Sc3AlSe4Te2 in No. 5 by HSE06 hybrid DFT => B0 48 GPa
Nb5BGe3 in P63/mcm by r2SCAN+D3(BJ)-ATM+SOC => DOS within ~0.4 eV of EF 0.453 states/eV per atom
La2PdNiSb2 in No. 187, (11-20) slab, thickness t = 6.7 Å by r2SCAN meta-GGA => average nearest-neighbor distance ⟨dNN⟩ 2.729 angstrom, slab thickness d between the centres of the outermost atoms 5.073 angstrom, min. internuclear distance 2.461 angstrom
Ti5Pt5Ge2Si3 in No. 44, neutral vacancy on the Ti sublattice (site 1 of 3), 30-atom cell, μi = μi(pure element) by DFT (PBEsol) => ΔEf 4.52 eV
Ir5Rh in Amm2, (110) surface, 3.5 Å film by HSE06 hybrid DFT (remark: doubtful: it includes the strain energy of another functional's geometry) => surface energy 2.74 J m⁻²
ScTe3, neutral Te vacancy (6-fold site) in a sheet, 32-atom cell by HSE06 hybrid DFT => DOS within ~0.4 eV of EF 0.192 states/eV per atom
sodium hexachlorozirconate (Na2ZrCl6) in No. 148, sheet, 2-layer by r2SCAN+D3(BJ) => CBM depth below vacuum 4.26 eV
FeBiO4 in No. 65, neutral interstitial O, 24-atom host supercell by OFR2 => DOS within ~0.4 eV of EF 0.295 states/eV per atom, spin polarization near EF -25.62 %, maximum atom-resolved spin moment 3.778 μ_B